Simulation summary

r²SCAN with semicore states run on amorphous InGaZnO4 (a-InGaZnO4), In atom (bonded to 5 O at 2.06 to 2.17 Å), quenched structure 7, no defects (remark: such values missed their lab check, which had only other elements; a learned potential made the glass) finished: C_Q (e²qQ/h) of ¹¹⁵In = 301 MHz
ωB97M-V//r²SCAN+rVV10 run on amorphous SiO2 with 4.1 OH per nm², etch step (*O)2SiF(OH) + HF(g) + H2O(g) → (*O)2SiF2 + H2O(g) + H2O(g) (HF replacing OH, with H2O as the proton's relay), at a site where one Si atom starts bonded to F at 1.59, O at 1.59, O at 1.61, O at 1.63 Å, 1.45 nm² cell (remark: not checked against measurements; one patch of a glass that a learned potential made; one site of one small amorphous model; the reference surface relaxed to a lower form; the surface is metastable, as it has a lower form) finished: combined adsorption energy of the two reactant molecules before reaction (negative = exothermic) = -1.22 eV, reaction energy ΔE = E(separated products) − E(separated reactants) = -0.27 eV